Within DFT (r2SCAN), sodalite-type Li₄Al₃Si₃O₁₂Cl is found to have a nearest neighbours (Si–O) of 1.63 Å, a nearest neighbours (Al–O) of 1.75 Å, a nearest neighbours (Li–O) of 2.01 Å and a nearest neighbours (Li–Cl) of 2.54 Å.